When W2CoB2 [P4/mbm] is calculated with DFT-r2SCAN, the bulk modulus B is 352 GPa.